Calculated properties

Q: What does PET-OMat-S (machine-learned potential) give for PdCoNi2 (P-6m2)?
A: The lowest zone-center optical phonon frequency (negative if imaginary) is 75.17 cm^-1.

Q: What does RPBE give for NbHfSr2O6 (#123)?
A: The density of states N(E) averaged over approximately E_F ± 0.2 eV is 0.280 states/eV per atom.

Task: estimate the rSCAN result for ScTaO4 (P-4m2).
Answer: calculated lowest direct band-gap energy E_dir 3.294 eV

Q: What does PET-OMAD-S (machine-learned potential) give for SnSi2 (#119) (biaxial ε_∥ = -2.25%, (001) plane)?
A: The energy relative to the unstrained structure is 8.007 meV atom⁻¹ and the average in-plane stress (tensile positive) is -2.388 GPa.

Q: What does DFT (PBEsol) give for ordered Hf0.25Zr0.75O2 (#115) (biaxial ε_∥ = +2.25%, (100) plane)?
A: The calculated lowest direct band-gap energy E_dir is 4.048 eV.

Task: estimate the MACE-MPA-0 (machine-learned potential) result for TaHfSi2 (#47).
Answer: lowest zone-center optical phonon frequency (negative if imaginary) -92.29 cm^-1

Q: What does DFT (PBE) give for ordered Zr0.5Ti0.5WSi2 (#25) ((100) biaxial strain, ε_∥ = +1%, ε_⊥ = 0)?
A: The calculated band-gap energy is 0.0 eV.

Q: What does PET-OMat-S+D3(BJ) (machine-learned potential) give for ordered W0.25Mo0.75S2 (#25)?
A: The K_0 is 60 GPa.

Task: estimate the r2SCAN+D4 result for La2O3 (P-3m1) (-2.4% biaxial strain in the (10-10) plane).
Answer: calculated lowest direct band-gap energy E_dir 4.348 eV
When La2O3 (C-form, Ia-3) is measured, the optical gap is 5.6 eV (film, onset of strong absorption, UV absorption edge).

Q: What does DFT (PBE) give for VTiO4 (#11)?
A: The calculated band-gap energy is 0.3 eV.

Task: estimate the DFT (PBE) result for zinc-blende HfC (#216).
Answer: atomic volume 16 Å³/atom

Q: What does DFT (PBEsol) give for a nanosheet of VTe2 (with the lattice vectors of MoTe2)?
A: The total magnetic moment per atom is 0.3 μB/atom.

Task: estimate the PBE+U result for Cr2Te2O9 (#43).
Answer: largest on-site spin moment 1.320 μB

Q: What does r2SCAN meta-GGA give for AgRbO (#139) ((100) biaxial strain, ε_∥ = -1.5%, ε_⊥ = 0)?
A: The mean nearest-neighbor separation is 2.298 Å, the shortest O–neighbor distance in the first coordination shell is 2.046 Å and the maximum distance from O to its first-shell neighbors is 2.047 Å.

Q: What does DFT (PBEsol) give for Sc2MgGeO6 (#14) (at a pressure of 10 GPa)?
A: The atomic volume is 9 Å³/atom.

Task: estimate the PBE0@PBE result for 3R-MoS2 (R3m) (at 1 GPa).
Answer: calculated lowest direct band-gap energy E_dir 2.963 eV

Q: What does DFT (PBEsol) give for MoHf5C4 (#164) (at a pressure of 2 GPa)?
A: The atomic volume is 14 Å³/atom.

Q: What does HSEsol give for TiV3O6 (R3) (+1% biaxial strain in the (0001) plane)?
A: The calculated band-gap energy is 0.0 eV.

Task: estimate the PBE+D3(BJ) result for ReTaSe3Te (#156) (at a pressure of 1.5 GPa).
Answer: calculated band-gap energy 0.0 eV

Q: What does GW (G₀W₀@PBE) give for Nowotny–Juza MgLiAs?
A: The calculated band-gap energy is 2.0 eV.

Task: estimate the DFT-LDA result for Bi6AlIn5 (#115).
Answer: atomic volume 28 Å³/atom

Task: estimate the DFT (PBEsol) result for ordered InP0.6As0.4 (#160) (at a pressure of 1.5 GPa).
Answer: atomic volume 26 Å³/atom

Task: estimate the DFT (PBE) result for ordered Ge0.25Si0.75O2 (#12) (biaxial ε_∥ = +2%, (010) plane).
Answer: CBM effective mass 0.40 m_e

Task: estimate the MACE-MPA-0+D3(BJ) (machine-learned potential) result for BaBrI (#216) (at a pressure of 8 GPa).
Answer: lowest zone-center optical phonon frequency (negative if imaginary) 123.6 cm^-1